crystal; symmetry; system; theory; remark; result
hafnium monosulfide; I41md, #109; (110) surface, 8.3-Å-thick slab; PET-OMat-S (machine-learned potential); -; surface formation energy 1.43 J/m²
Mg3WO6; R-3, #148; substitutional tantalum impurity at the tungsten site (Ta(W)) (site 1 of 2), 1 in every 4 substituted; r²SCAN; -; "a 8.632 Å; unit-cell parameter c 10.24 Å; average distance from the dopant site to its 6 nearest neighbors 1.976 Å; per-atom volume change ΔV/V0 1.119 %"
Sb2OSSe; C2/m, #12; -; r2SCAN+D3(BJ)-ATM; -; calculated band gap 1.28 eV
K2Mn3S4; P2/c, #13; neutral sulfur vacancy (V(S)) (site 2 of 2), cell size N_atoms = 36; GGA-PBEsol; "not the ground state; doubtful: the moment doesn't fit the electron count, so bands are partly filled on this k-mesh"; calculated width of the largest electronic gap close to EF 0.254 eV